First-principles data

At the r2SCAN level, Ag8In2Al [C2/m] shows a real permittivity ε′ at 633 nm of -14 and an absorptive part ε2 of the complex permittivity for 633 nm light of 15.
According to r2SCAN, TaNiPd2 [No. 59] has a real permittivity ε′ at 633 nm of 8.7 and an absorptive part ε2 of the complex permittivity for 633 nm light of 31.
At the r2SCAN level, MgPtAl4 [No. 63] shows a real permittivity ε′ at 633 nm of -9.9 and an absorptive part ε2 of the complex permittivity for 633 nm light of 29.
According to r2SCAN, SrPtGa2Si [Imm2] has a real permittivity ε′ at 633 nm of 4.4 and an absorptive part ε2 of the complex permittivity for 633 nm light of 17.
At the r2SCAN level, Ru5Ir3 [No. 65] shows a real permittivity ε′ at 633 nm of -23 and an absorptive part ε2 of the complex permittivity for 633 nm light of 45.
According to r2SCAN, AgSb [No. 2] has a real permittivity ε′ at 633 nm of 2.2 and an absorptive part ε2 of the complex permittivity for 633 nm light of 23.
At the r2SCAN level, LuTc2 [P63/mmc] shows a real permittivity ε′ at 633 nm of -9.9 and an absorptive part ε2 of the complex permittivity for 633 nm light of 31.
At the r2SCAN level, Ag7Ga5 [C2/m] shows a real permittivity ε′ at 633 nm of -19 and an absorptive part ε2 of the complex permittivity for 633 nm light of 20.
According to r2SCAN, La3Y2Ag3 [Immm] has a real permittivity ε′ at 633 nm of -4.3 and an absorptive part ε2 of the complex permittivity for 633 nm light of 15.
At the r2SCAN level, NpFe4Al8 [No. 139] shows a real permittivity ε′ at 633 nm of 2.5 and an absorptive part ε2 of the complex permittivity for 633 nm light of 24.
According to r2SCAN, La3Ni7B2 [No. 166] has a real permittivity ε′ at 633 nm of 1.9 and an absorptive part ε2 of the complex permittivity for 633 nm light of 22.
According to r2SCAN, Sr3Ni4Ir2As6 [No. 71] has a real permittivity ε′ at 633 nm of -0.70 and an absorptive part ε2 of the complex permittivity for 633 nm light of 12.
At the r2SCAN level, LaCu4Zn [No. 216] shows a real permittivity ε′ at 633 nm of -3.1 and an absorptive part ε2 of the complex permittivity for 633 nm light of 28.
According to r2SCAN, SrYMg2 [P4/mmm] has a real permittivity ε′ at 633 nm of -3.2 and an absorptive part ε2 of the complex permittivity for 633 nm light of 11.
At the r2SCAN level, Cu4AgBi [No. 216] shows a real permittivity ε′ at 633 nm of -12 and an absorptive part ε2 of the complex permittivity for 633 nm light of 19.
According to r2SCAN, Y4NiPd3 [Pmm2] has a real permittivity ε′ at 633 nm of -1.8 and an absorptive part ε2 of the complex permittivity for 633 nm light of 16.
According to r2SCAN, CaNi2Al9 [No. 191] has a real permittivity ε′ at 633 nm of 2.5 and an absorptive part ε2 of the complex permittivity for 633 nm light of 42.
According to r2SCAN, Ca2Pd2Pt6P [No. 38] has a real permittivity ε′ at 633 nm of -8.6 and an absorptive part ε2 of the complex permittivity for 633 nm light of 23.
According to r2SCAN, ErRuGe [No. 62] has a real permittivity ε′ at 633 nm of 2.0 and an absorptive part ε2 of the complex permittivity for 633 nm light of 17.
At the r2SCAN level, Ca5LaZn6 [No. 65] shows a real permittivity ε′ at 633 nm of -6.2 and an absorptive part ε2 of the complex permittivity for 633 nm light of 13.
At the r²SCAN+U level, Sr2FeMoO6 [C2/m] shows a real permittivity ε′ at 633 nm of 3.8 and an absorptive part ε2 of the complex permittivity for 633 nm light of 0.39.
At the r2SCAN level, La2RhPtIn4 [No. 38] shows a real permittivity ε′ at 633 nm of 3.4 and an absorptive part ε2 of the complex permittivity for 633 nm light of 23.
At the r2SCAN level, Pd2AgAu3 [No. 70] shows a real permittivity ε′ at 633 nm of -6.3 and an absorptive part ε2 of the complex permittivity for 633 nm light of 15.
According to r2SCAN, ZrIrIn5 [No. 123] has a real permittivity ε′ at 633 nm of 3.0 and an absorptive part ε2 of the complex permittivity for 633 nm light of 21.